Simulation summary

| compound | space group | system | theory | remark | result |
|---|---|---|---|---|---|
| copper oxide Cu3O2 | R-3m, rhombohedral | (11-20) face, a half layer of Cu termination above CuO2 | r2SCAN | - | outer atoms move out from slab middle (Cu) -1.51 Å |
| low quartz (silica) | - | fluorine substituting for oxygen neighboring carbon substituting for silicon (FO–CSi) | HSE06 | - | transition level above valence band (+1/0) 5.09 eV; transition level below conduction band (+1/0) 2.69 eV; transition level above valence band (0/-1) 6.45 eV; transition level below conduction band (0/-1) 1.34 eV |
| ordered AgAlSe0.5S1.5 | C2, monoclinic | (110) face, S termination above Al, from the bulk band edges | r2SCAN | - | electron affinity 4.04 eV |
| La-Rh-In compound LaRhIn | P-62m, hexagonal | (11-21) face, a half layer of RhIn termination above La | r2SCAN | - | work function 3.47 eV |
| Sn8Ba13Si6As22 | I-42m, tetragonal | indium substituting for tin (InSn), in the growth that favours it most | r²SCAN+rVV10 with HSE06 band edges | further charges may be stable | formation energy with Fermi level at valence band top (charge 0) 0.59 eV; formation energy with Fermi level at valence band top (charge -1) 1.03 eV |
| magnesium nickel rhodium boride Mg2NiRh5B2 | P4/mbm, tetragonal | migration of the boron vacancy, path: the easiest | r²SCAN on a learned potential's paths | - | migration barrier 2.29 eV |
| chalcopyrite CuTlS2 | I-42d, tetragonal | (110) face, S termination above TlCu | r2SCAN | - | tensile surface stress averaged over directions 0.0 N/m |
| V2O5 | C2/m | Ti on V's site | HSE06 | - | transition level above valence band (+2/+1) 1.28 eV; transition level below conduction band (+2/+1) 1.85 eV; transition level above valence band (+1/-1) 1.59 eV; transition level below conduction band (+1/-1) 1.54 eV |
| vanadium gallium carbide V4GaC3 | P63/mmc, hexagonal | (0001) face, V termination above C | r2SCAN | - | work function 4.59 eV |
| magnesium mercury sulfide Mg2HgS3 | Fdd2, orthorhombic | - | r²SCAN with HSE06 band edges | - | p type limit above valence band 0.46 eV; n type limit below conduction band 0.03 eV |
| ordered Sn0.25Ge0.75O2 | Immm, orthorhombic | aluminum substituting for tin (AlSn) | HSE06 | further charges may be stable | emission width at 300 K (electron capture at charge 0) 0.77 eV |
| indium arsenide (InAs) | - | chromium substituting for indium (CrIn), in the growth that favours it most | r²SCAN+rVV10 with HSE06 band edges | - | formation energy with Fermi level at valence band top (charge +1) 1.23 eV; formation energy with Fermi level at valence band top (charge 0) 1.38 eV; formation energy with Fermi level at valence band top (charge -1) 2.08 eV |